r²SCAN run on Ga3Pd2La5 (space group Cmcm, No. 63) finished: volume = 26.4 Å³ per atom
r²SCAN run on (10-13) Mo3W2Nb4 surface (space group P-3m1, No. 164) finished: work function = 3.89 eV
r2SCAN's bands fitted to HSE06's (with spin-orbit coupling) run on BeMgSi2P4 (space group I-4, No. 82) finished: band gap of the bands used, in HSE06 with spin-orbit coupling = 1.95 eV
r2SCAN+rVV10 run on Sr6Nb2O11 (space group P1) finished: shear modulus = 50 GPa, Young's modulus = 129 GPa
HSE06, on the structure from r2SCANh, of the electrons alone, at long wavelengths run on MoNb2O8 (space group P1, No. 1) finished: refractive index in HSE06 = 2.112, birefringence in HSE06 = 0.163
r²SCAN run on Pd2CsO3 (space group R-3m, No. 166) finished: lattice thermal conductivity in its best direction at 300 K by the Boltzmann equation in r2SCAN = 8.65 W/(m K)
r2SCAN+rVV10 run on skutterudite Ir2Sn3Te3 (space group R-3, No. 148) finished: net magnetic moment = 0.00 μB per atom
r²SCAN run on Zr5AgPb3 (space group P63/mcm) finished: volume = 22.4 Å³ per atom
r2SCAN with independent particles and HSE06's gap, at long wavelengths run on In3CuSb2Te2 (space group P-4m2, No. 115) finished: long-wave birefringence by independent particles = 0.074, long-wave refractive index by independent particles = 3.40
an independent-particle absorption spectrum (r2SCAN, shifted to HSE06's gap) run on ZnGeAsP (space group I212121), gap: HSE06, wavelength: 589, thickness: 500 finished: calculated height of the onset of absorption above the band gap = 0.19 eV, refractive index at 589 nm = 3.88, birefringence at 589 nm = 0.055
LDA run on LaZn2Al2 (space group I4/mmm), compare: elements finished: calculated band gap in LDA = 0.00 eV
r²SCAN run on rock-salt HoSe (space group Fm-3m) finished: phonon-limited resistivity at 300 K along the best direction in r2SCAN, with any correction for spin-orbit coupling = 36.14 μΩ cm
G0W0 with the Wannier-Mott model (from r2SCAN) run on In2CdGeN4 (space group I-42m, No. 121) (remark: with the binding by the Wannier-Mott model) finished: calculated optical gap by G0W0 and the Bethe-Salpeter equation = 1.06 eV, energy of the lowest direct exciton by G0W0 and the Bethe-Salpeter equation = 1.06 eV
HSE06 run on Mn4CaO8 (space group P21/c, No. 14) finished: volume = 10.9 Å³ per atom
r²SCAN run on (22-1) SnCdAsP surface (space group Cc, No. 9) finished: surface energy = 0.69 J/m²
r²SCAN run on copper indium telluride (space group I-42d, No. 122) finished: formation energy = -0.37 eV per atom [lab value: formation enthalpy -107.1 kJ/mol, or -0.2775 eV/atom]